α-quartz GeO2 in P3121, vacancy of O, charge +1, spin 1/2, about C1 symmetry, nucleus: Ge with 4 O at 1.70 to 1.92 Å, part of the defect, 4.39 Å from the atom with the most spin; DD-PBE0 on HSE06 geometries (remark: this charge is never the stable one); C$_{Q}$(⁷³Ge) -67.1 MHz; atomic spin population (Voronoi partitioning) 0.001 electrons